formula	symmetry	system	theory	remark	result
LaRhPdGa2	P4/nmm, No. 129	neutral Rh monovacancy, 30-atom host supercell	r²SCAN	-	mean radial displacement of the defect's first coordination shell (positive outward) -0.190 Å; maximum change in position of a host atom 0.209 Å
BaCa2Mg	C2/m, No. 12	Y substituting for Ba, 1 of 8 replaced	HSEsol	-	D(E) averaged from about 0.4 eV below to about 0.4 eV above E_F 0.888 states/eV per atom
BaCaPt2Ga2	P-3m1, No. 164	-	r²SCAN+D3(BJ)	-	D(E) averaged from about 0.2 eV below to about 0.2 eV above E_F 0.488 states/eV per atom
(110) Ba3LaAg4 surface	P4/mmm, No. 123	thickness t = 11.1 Å	optB88-vdW	doubtful	D(E) averaged from about 0.2 eV below to about 0.2 eV above E_F 0.977 states/eV per atom
Rb2Ti6O13	C2/m, No. 12	neutral O monovacancy (site 6 of 7), 42-atom host supercell, chemical potentials taken from the elemental phases	LDA	doubtful: it includes the strain energy of another functional's geometry	formation energy E_f 5.9 eV
C15 PuIr2	-	Zr substituting for Pu, 1 of 8 replaced	HSE06	doubtful: the cells may be in different spin or electronic states, so their differences needn't come from the stated change	D(E) averaged from about 0.4 eV below to about 0.4 eV above E_F 0.546 states/eV per atom; spin polarization near the Fermi level 20.61 %; net magnetic moment of the simulation cell (spin only) 34.99 μB; largest on-site spin moment 4.854 μB
(110) CrRu5Al4 surface	P4/mmm, No. 123	thickness t = 4.2 Å	r²SCAN	doubtful	surface energy per unit area 2.5 J m⁻²
Ru2RhAl3	P-3m1, No. 164	neutral Al monovacancy (next to 2 Rh and 6 Ru), 36-atom host supercell	r²SCAN+D3(BJ)-ATM	-	D(E) averaged from about 0.4 eV below to about 0.4 eV above E_F 0.641 states/eV per atom
(100) Ru2Si surface	C2/m, No. 12	thickness t = 14.6 Å	r²SCAN	-	workfunction 4.1 eV
ThCdNAs	R-3m, No. 166	neutral antisite Cd on the Th sublattice, 32-atom host supercell	r²SCAN	-	calculated HOMO-LUMO gap 0.000 eV
Y3Ni2CuAl3	P-62m, No. 189	-	HSE06	doubtful: it includes the strain energy of another functional's geometry	formation energy from the elements -0.6 eV/atom
W2N3	P63/mmc	-	rVV10	-	atomic volume 12 A^3/atom